DFT results

Dy3S2Cl5 (space group Pnma, #62), T = 300 K
functional: DFT-r2SCAN
median mean free path of heat-carrying phonons: 10 nm
median vg of heat-carrying phonons: 2.0 km s⁻¹
median relaxation time of heat-carrying phonons: 5.1 ps

LaCuO2 (space group P63/mmc, #194), T = 600 K
functional: DFT-r2SCAN
median mean free path of heat-carrying phonons: 42 nm
median vg of heat-carrying phonons: 2.8 km s⁻¹
median relaxation time of heat-carrying phonons: 15 ps

boron oxide-I, T = 300 K
functional: DFT-r2SCAN
median mean free path of heat-carrying phonons: 13 nm
median vg of heat-carrying phonons: 3.6 km s⁻¹
median relaxation time of heat-carrying phonons: 4.5 ps

Ca2YSbO6 (space group Pc), at 300 K
functional: DFT-r2SCAN
median mean free path of heat-carrying phonons: 2.4 nm
median vg of heat-carrying phonons: 2.7 km s⁻¹
median relaxation time of heat-carrying phonons: 1.0 ps

CuPdTeO6 (space group C2/c, #15), T = 600 K
functional: DFT-r2SCAN
median mean free path of heat-carrying phonons: 16 nm
median vg of heat-carrying phonons: 3.2 km s⁻¹
median relaxation time of heat-carrying phonons: 5.0 ps

YbAlO3 (space group Pnma), at 300 K
functional: DFT-r2SCAN
median mean free path of heat-carrying phonons: 83 nm
median vg of heat-carrying phonons: 3.2 km s⁻¹
median relaxation time of heat-carrying phonons: 25 ps

CuAl3Se5 (space group P1, #1), T = 300 K
functional: DFT-r2SCAN
median mean free path of heat-carrying phonons: 150 nm
median vg of heat-carrying phonons: 2.6 km s⁻¹
median relaxation time of heat-carrying phonons: 55 ps

Na2TiO3 (space group C2/c), at 300 K
functional: DFT-r2SCAN
median mean free path of heat-carrying phonons: 27 nm
median vg of heat-carrying phonons: 3.5 km s⁻¹
median relaxation time of heat-carrying phonons: 6.4 ps

HoNiBi (space group F-43m, #216), T = 600 K
functional: DFT-r2SCAN
median mean free path of heat-carrying phonons: 17 nm
median vg of heat-carrying phonons: 2.1 km s⁻¹
median relaxation time of heat-carrying phonons: 7.7 ps

LaZrSbO6 (space group P312, #149), T = 600 K
functional: DFT-r2SCAN
median mean free path of heat-carrying phonons: 9.5 nm
median vg of heat-carrying phonons: 2.6 km s⁻¹
median relaxation time of heat-carrying phonons: 3.6 ps

Ba3Al2N4 (space group C2/c), at 600 K
functional: DFT-r2SCAN
median mean free path of heat-carrying phonons: 1.5 nm
median vg of heat-carrying phonons: 2.0 km s⁻¹
median relaxation time of heat-carrying phonons: 1.4 ps

InTaO4 (space group Pnc2), at 600 K
functional: DFT-r2SCAN
median mean free path of heat-carrying phonons: 23 nm
median vg of heat-carrying phonons: 2.7 km s⁻¹
median relaxation time of heat-carrying phonons: 7.2 ps

titanium nitride, T = 300 K
functional: DFT-r2SCAN
median mean free path of heat-carrying phonons: 270 nm
median vg of heat-carrying phonons: 4.8 km s⁻¹
median relaxation time of heat-carrying phonons: 51 ps

Ba3Ho2Cu2PtO10 (space group C2/m), at 600 K
functional: DFT-r2SCAN
median mean free path of heat-carrying phonons: 14 nm
median vg of heat-carrying phonons: 2.3 km s⁻¹
median relaxation time of heat-carrying phonons: 5.3 ps

AgCrTiS4 (space group I212121), at 300 K
functional: DFT-r2SCAN
median mean free path of heat-carrying phonons: 25 nm
median vg of heat-carrying phonons: 2.2 km s⁻¹
median relaxation time of heat-carrying phonons: 12 ps

ScPSe4 (space group C2/m, #12), T = 600 K
functional: r2SCAN+rVV10
median mean free path of heat-carrying phonons: 6.8 nm
median vg of heat-carrying phonons: 1.5 km s⁻¹
median relaxation time of heat-carrying phonons: 4.5 ps

SrMnN2 (space group P21/c, #14), T = 300 K
functional: DFT-r2SCAN
median mean free path of heat-carrying phonons: 11 nm
median vg of heat-carrying phonons: 2.4 km s⁻¹
median relaxation time of heat-carrying phonons: 4.5 ps

Ti3P-type Nb3Si (space group P42/n, #86), T = 600 K
functional: DFT-r2SCAN
median mean free path of heat-carrying phonons: 30 nm
median vg of heat-carrying phonons: 3.0 km s⁻¹
median relaxation time of heat-carrying phonons: 10 ps

BiAlRhO6 (space group P-31c, #163), T = 600 K
functional: DFT-r2SCAN
median mean free path of heat-carrying phonons: 31 nm
median vg of heat-carrying phonons: 3.2 km s⁻¹
median relaxation time of heat-carrying phonons: 9.0 ps

CrTiSbO6 (space group P42nm, #102), T = 300 K
functional: r2SCAN+U
median mean free path of heat-carrying phonons: 99 nm
median vg of heat-carrying phonons: 4.2 km s⁻¹
median relaxation time of heat-carrying phonons: 20 ps

CuNiO2 (space group C2/m, #12), T = 600 K
functional: r2SCAN+U
median mean free path of heat-carrying phonons: 28 nm
median vg of heat-carrying phonons: 3.4 km s⁻¹
median relaxation time of heat-carrying phonons: 7.5 ps

BaSnSi2O6 (space group Cmcm, #63), T = 300 K
functional: DFT-r2SCAN
median mean free path of heat-carrying phonons: 23 nm
median vg of heat-carrying phonons: 2.7 km s⁻¹
median relaxation time of heat-carrying phonons: 7.7 ps

pentavanadium octasulfide (space group C2/m, #12), T = 600 K
functional: DFT-r2SCAN
median mean free path of heat-carrying phonons: 20 nm
median vg of heat-carrying phonons: 3.4 km s⁻¹
median relaxation time of heat-carrying phonons: 5.3 ps

Sr2ZrO4 (space group Pbam, #55), T = 300 K
functional: DFT-r2SCAN
median mean free path of heat-carrying phonons: 31 nm
median vg of heat-carrying phonons: 3.1 km s⁻¹
median relaxation time of heat-carrying phonons: 8.4 ps